Task: estimate the ωB97M-V without VV10//ωB97X-D3(BJ) result for gaseous CF3I (name: trifluoroiodomethane).
Answer: dipole moment 0.98 D

Task: estimate the ωB97M-V without VV10//ωB97X-D3(BJ) result for gaseous Al(OiPr)2 (name: diisopropoxoaluminium).
Answer: dipole moment 1.18 D

Task: estimate the PBE0-D3(BJ) result for gaseous GaHEt2.
Answer: dipole moment 0.68 D, HOMO energy -7.02 eV, computed HOMO-LUMO gap 6.04 eV, zero-point energy 355.6 kJ/mol, standard entropy at 298 K 382 J/(mol K) and harmonic wavenumber of the strongest infrared band 1919 cm-1

Task: estimate the ωB97M-V without VV10//ωB97X-D3(BJ) result for gaseous NiH2 (name: nickel dihydride) (remark: a ground state's spin is unsure).
Answer: dipole moment 1.97 D

Task: estimate the scalar-relativistic r2SCAN result for a single gas-phase pair of neutral C and Hg atoms (lowest state identified, negative values mean the mercury end is negative).
Answer: dipole moment (0.2 Å apart) 0.14 D, dipole moment (0.25 Å apart) -0.14 D, dipole moment (0.3 Å apart) -0.29 D, dipole moment (0.35 Å apart) 0.04 D, dipole moment (0.4 Å apart) 0.30 D and dipole moment (0.45 Å apart) 0.43 D

Q: What does scalar-relativistic r2SCAN give for a single gas-phase pair of neutral Kr and La atoms (lowest state identified, negative values mean the lanthanum end is negative)?
A: The dipole moment (0.8 Å apart) is 0.68 D, the dipole moment (0.9 Å apart) is 0.94 D, the dipole moment (1 Å apart) is 0.90 D, the dipole moment (1.1 Å apart) is 0.85 D, the dipole moment (1.2 Å apart) is 2.44 D and the dipole moment (1.3 Å apart) is 0.77 D.

Q: What does ωB97X-D3(BJ) give for gaseous Rh(NH2)2Cl(PF3)?
A: The dipole moment is 4.88 D.

Task: estimate the PBE0-D3(BJ) result for gaseous AsH2I.
Answer: dipole moment 1.62 D, HOMO energy -7.25 eV, computed HOMO-LUMO gap 5.21 eV, zero-point energy 41.7 kJ/mol, standard entropy at 298 K 289 J/(mol K) and harmonic wavenumber of the strongest infrared band 2185 cm-1